An O atom (neighbours Ga at 1.85 Å (which has 4 O), Ga at 1.88 Å (5 O), Zn at 1.94 Å (4 O)) in a-InGaZnO4 model prepared by cooling at 3 K/ps (sample 1, generated by quenching, no defect introduced) was studied in r2SCAN ΔSCF (remark: not checked against measurements; a learned potential made the glass), where its core-electron binding energy shift ΔCEBE of O 1s from the O mean in the defect-free film equals 0.53 eV.
A pair made of C on the O site and Mg on the Ga site in β-gallium oxide (minimum-energy configuration at every charge state) was studied in r²SCAN (remark: the supercell may bias an open shell's anisotropy; not checked against measurements), where its formation energy sensitivity to equibiaxial tensile strain in the (001) plane for the defect with charge 0, ∂E_form/∂ε equals -60 meV/% and its formation energy change per unit tensile strain under [100] uniaxial stress, defect charge 0 equals 25 meV/%.
Within r²SCAN, an In atom (bonded to 5 O and 1 H; to 6 O without the defect; 2.02 Å from the defect) at an O vacancy holding one H (charge +1; as H on metal; the missing O was bonded to 3 In; nearest metals In at 2.0 Å, In at 2.0 Å, In at 2.2 Å, Ga at 3.5 Å and Zn at 3.7 Å) in amorphous In-Ga-Zn-O (In:Ga:Zn = 3:1:2) (remark: such values missed their lab check, which had only other elements; a learned potential made the glass; the sign means little, as η is near 1) is found to have a QCC C_Q for In-115 of 115 MHz and a quadrupole asymmetry parameter η of 0.90.
Within PBE0-D3(BJ)/SMD//B3LYP-D4, the aqueous cleavage of the Si-Si bond of SiH2-SiH2 in the ring SiH2(SiH2)3 (a cluster model of amorphous silicon) by OH⁻ (3 further explicit waters, etchant at 1 mol/L, direct path with no adduct) (remark: this method missed its lab check) is found to have a complexation free energy at 25 °C (reactant complex minus separated reactants) of 36.7 kJ mol⁻¹, a TS1 Gibbs energy minus the sum of the isolated reactant Gibbs energies (Si-O formation, Si-Si scission, T = 25 °C) of 55.3 kJ mol⁻¹, a ΔG of the intermediate vs. separated reactants (bond broken, new group bound to the center, 25 °C) of -17.8 kJ mol⁻¹, a TS2 free energy referenced to the free reactants (H-transfer step, T = 25 °C) of -6.3 kJ mol⁻¹ and a Gibbs free energy change from the separated reactants to the product complex at 25 °C of -103.8 kJ mol⁻¹.
The reaction [C2H3O2]* + HfCp2Cl2 → Cl* + [C2H3O2]Hf(C5H5)2Cl* (HfCp2Cl2 = dichlorobis(cyclopentadienyl)hafnium) at a full inhibitor layer of acetic acid (bound by AcOH + OH* → C2H3O2* + H2O; 6.7 per nm²) on a-HfO2 (6.7 OH/nm²) (1.19 nm² slab cell, gas phase at 10 Pa) was studied in transition-state theory on ωB97M-V//r2SCAN+rVV10 (remark: not checked against measurements; a higher saddle may lie on the way; an unconfirmed saddle; in the adsorbed product the ligand only bridges to the surface; one patch of a glass that a learned potential made; with estimated vibrations), where its log10 kr (reverse reaction, kr in s⁻¹) at 250 °C equals 10.4.
Si-terminated CoSi2(111) with one Co atom 0.7 Å below the surface replaced by In (relaxed In position: off-site) was studied in r2SCAN+rVV10 on rescaled rev-vdW-DF2 geometries (remark: the same calculation in rev-vdW-DF2 missed its lab check on pure metals; the thin clean slab is slightly more stable with its upper planes slid; reference state: metastable, as a structure with a displaced host atom lies lower), where its solute segregation energy (zero at the corresponding site 3.8 Å deep, negative where this site is more stable) equals -2.77 eV.
the aqueous cleavage of the Zr-O bond of Zr(OH)3-OSi(OH)3 (a cluster model of a silicate of Zr) by HCl (3 further explicit waters, etchant at 1 mol/L, its parts already together, a path on which the metal first binds the new group) was studied in ωB97M-V/SMD//B3LYP-D4 (remark: this method missed its lab check; the change with temperature is unreliable; the vibrations don't confirm a saddle; the metal has fewer neighbors than in many solids, so may react far more easily than its film; the metal may hold too few waters; ωB97M-V's barriers on metals are below measured ones; forms with a further bridge, which can be much lower, were left out), where its ΔG‡ at 80 °C (maximum rise in G from the reactants or any prior minimum) equals 72.3 kJ mol⁻¹ and its per-bond log10 TST rate (rate in s⁻¹) for 1 M preassociated etchant at T = 80 °C equals 2.2.
HfCl4 adsorbed on Si-H/NH-terminated β-Si3N4(0001) (6.0 and 6.0 nm⁻², respectively) (1.50 nm² slab cell, gas phase at 10 Pa) was studied in transition-state theory on rev-vdW-DF2//r2SCAN+rVV10 (remark: not checked against measurements), where its log10(equilibrium coverage) of the molecularly adsorbed species at 250 °C, as a fraction of sites and with reactions neglected equals -7.8.